First-principles data

[r²SCAN] Al6Ir7Mn3 (space group P4mm): V/N = 13.6 Å^3/atom
[r²SCAN] ZrInN (space group P3m1): V/N = 17.0 Å^3/atom
[r²SCAN] Ni5Co3Sc2 (space group R-3m): highest magnetic moment on any atom = 1.92 μB, saturation magnetisation μ_0M_s = 0.56 T, absolute DOS spin polarization at E_F = 49 %, energy by which FM order is favored over the best competing order = 4 meV per magnetic atom
[r2SCAN+U+rVV10] Fe14O21·2H2O (space group C2): calculated min. direct gap = 2.34 eV
[r²SCAN] V3Ti4N8 (space group R-3m): net magnetization = 0.00 Bohr magnetons per atom
[r2SCAN+rVV10] AlGeBi (space group P2/m): V/N = 26.1 Å^3/atom
[r²SCAN] MnRu3As8 (space group P2/m): net magnetization = 0.00 Bohr magnetons per atom
[r²SCAN] VCo2Si (space group Fm-3m): heat of formation = -0.47 eV atom⁻¹
[r2SCAN0] beryllium difluoride (BeF2) (space group C2/c): heat of formation = -3.60 eV atom⁻¹ [observed: BeF2 (amorphous, glass): formation enthalpy -244.3 kcal/mol (298 K, fluorine bomb calorimetry)]
[the learned potential PET-MAD, at its own relaxed structure and not DFT's] Nb2InO6 (space group Pbcn): volume after relaxation with a machine learning potential = 12.01 Å^3/atom, MLFF-predicted E_form after MLFF relaxation = -2.553 eV atom⁻¹, energy relative to competing phases from a machine-learning potential at its own optimized geometries = 60 meV/atom
[r²SCAN] VCdCaO3Te (space group P1) (remark: the magnetic order is undecided): highest magnetic moment on any atom = 0.73 μB, saturation magnetisation μ_0M_s = 0.08 T, energy by which FM order is favored over the best competing order = 0.0 meV per magnetic atom
[r²SCAN] Ta2SrH6(110) surface (space group Cc): surface energy σ = 1.03 J m⁻²